{"compound": "amorphous 1:1:2 indium-gallium-zinc oxide", "system": "Zn atom (neighbours O at 1.97, 2.03, 2.03, 2.12 and 2.31 Å; nearest metal Zn at 2.99 Å; 2.79 Å from the defect) at an O vacancy (charge +2; the missing O was bonded to 4 In; nearest metals In at 2.3 Å, In at 2.4 Å, In at 2.4 Å, Zn at 2.8 Å and In at 3.3 Å)", "method": "LAK on r²SCAN geometries", "remark": "such values missed their lab check; a learned potential made the glass; includes a lasting rearrangement of the glass", "QCC C_Q for Zn-67 [MHz]": -15.7, "EFG asymmetry parameter η": 0.72}
{"compound": "hydroxylated monoclinic ZrO2(-111) surface (4.5 bridging OH/nm²)", "system": "N atom (in C12H29N3Ta; bonded to C and Ta, and to Zr of the surface) of the adsorbed product of the step O-H* + Ta(NtBu)(NEt2)3 → O-Ta(NtBu)(NEt2)2* + HNEt2, 0.75 nm⁻² coverage", "method": "r²SCAN ΔSCF on r²SCAN+rVV10 geometries", "remark": "its lab check passed, but had no case like this; the product may have lower forms", "binding energy Eb of the nitrogen 1s level with respect to the vacuum level of the surface without adsorbates (calibrated to one measured line) [eV]": 400.93}
{"compound": "an antiparallel bilayer of CdI2-type ZnCl2 on HfS2 in AbC AcB stacking", "system": "sites lettered from the bottom, anions in capitals, strained to a common lattice", "method": "r²SCAN+rVV10", "remark": "not checked against measurements", "distance from the top atomic plane of the lower layer to the bottom atomic plane of the upper layer [angstrom]": 3.070, "electrostatic potential difference (vacuum above minus vacuum below) [mV]": 76.2, "interlayer shear frequency ωS in the rigid-layer model [cm⁻¹]": 17.2, "rigid-layer breathing mode frequency [cm⁻¹]": 34.8, "electron transfer from the bottom layer to the top layer [×10¹² cm⁻²]": -2.04}
{"compound": "SiH3Br···AlH2Br product complex formed by gas-phase ligand exchange between SiH2Br2 and AlH3", "system": "singlet state", "method": "ωB97X-D3(BJ)", "length of the Si–Br bond that is cleaved in the reaction [angstrom]": 3.55, "Mayer bond order of the reaction's scissile Si–Br bond": 0.05, "length of the Al–H bond that is cleaved in the reaction [angstrom]": 3.31, "Mayer bond order of the reaction's scissile Al–H bond": 0.00, "Si–H distance (bond formed in the reaction) [angstrom]": 1.47, "MBO of the Si–H bond that forms in the reaction": 0.95}
{"compound": "wurtzite GaN", "space_group": "P63mc", "system": "Li on Ga's site next to a vacancy of N, charge 0, spin 1/2, about Cs symmetry, nucleus: Ga with 4 N at 1.93 to 1.98 Å, 6.21 Å from the atom with the most spin", "method": "PBEsol on HSE06 geometries", "remark": "this charge is never the stable one", "⁶⁹Ga nuclear quadrupole coupling eQV_zz/h [MHz]": 9.19, "N↑ − N↓ in the atom's Voronoi cell [electrons]": 0.004}
{"compound": "HfZrO4", "space_group": "Pc", "system": "N on O's site next to Y on Zr's site, polar orthorhombic phase, Hf and Zr in alternate (001) planes, charge +3, spin 1/2, on the O site with 1 Hf and 2 Zr at a mean 2.11 Å, about C1 symmetry, nucleus: O with 2 Hf at 2.13 to 2.23 Å and 2 Zr at 2.15 to 2.36 Å, 2.54 Å from the atom with the most spin", "method": "r²SCAN on HSE06 geometries", "¹⁷O quadrupolar coupling constant CQ [MHz]": -1.18, "N↑ − N↓ in the atom's Voronoi cell [electrons]": 0.019}
{"compound": "bare (1-102)-oriented α-Al2O3 substrate", "system": "ordered monolayer of the amine C12H27N (R-NH2 → RNH2*, R = dodecyl), molecular coverage 2.74 nm⁻², 2 per periodic cell", "method": "rev-vdW-DF2", "remark": "this kind of calculation missed its lab check; such changes were mostly too negative", "vacuum level shift ΔE_vac on coating, excluding band bending [eV]": -2.04}
{"compound": "MgO (magnesia)", "system": "point defect Rh_Mg, charge +1, atom: Mg with 6 O at 2.07 to 2.15 Å, 4.2 Å from the defect", "method": "r²SCAN ΔSCF", "remark": "such values missed their lab check, which had only other elements; the frozen core may make Mg's shifts 10 to 20% too large", "Mg 2p XPS chemical shift relative to the defect-free host [eV]": 0.41, "initial-state Mg 2p binding-energy shift with respect to the pristine crystal [eV]": 0.44, "ΔEB(Mg 2p) due to final-state effects (vs. the pristine host) [eV]": -0.03}
{"compound": "monoclinic gallia", "system": "V_Ga–In_Ga complex, charge -1, spin 1, on the Ga site with 4 O at a mean 1.84 Å and the Ga site with 6 O at a mean 2.00 Å, about Cs symmetry, nucleus: O with 4 Ga at 1.87 to 2.10 Å, 9.73 Å from the atom with the most spin, mean of 2 alike", "method": "DFT-HSE06", "¹⁷O A-tensor eigenvalue of smallest magnitude [MHz]": 0.16, "¹⁷O HFC principal value Aii (second largest in magnitude) [MHz]": 0.17, "largest-magnitude principal value of the ¹⁷O hyperfine tensor [MHz]": -7.20, "core-polarisation term of the isotropic ¹⁷O HFCC [MHz]": 1.91}
{"compound": "reaction Al(MeCp)Cl* → Al(MeCp)* + Cl* on Al-terminated D023-ZrAl3(110)", "method": "rev-vdW-DF2", "remark": "this method missed its lab check", "reaction barrier measured from the adsorbed reactant [eV]": 0.16}
{"compound": "CCCHO/Ir(100) adsorption system", "method": "RPBE//rev-vdW-DF2", "remark": "the same calculation in rev-vdW-DF2 missed its lab check", "formation energy (gas-phase references: CH4, H2O, H2) [eV]": 5.05}
{"compound": "Co(CH3N(CH2)CH2CH2N(CH3)CH3)/CoSi2(110) (Co/Si-terminated)", "method": "rev-vdW-DF2", "closest Co(ads)–Si(surf) contact [angstrom]": 2.35, "nearest-neighbor distance from adsorbate Co to surface Co [angstrom]": 2.66, "closest C(ads)–Si(surf) contact [angstrom]": 1.95, "closest N(ads)–Co(surf) contact [angstrom]": 2.15, "length of the longest C-N bond within the adsorbed species [angstrom]": 1.50, "internal C-C bond length of the adsorbate [angstrom]": 1.53}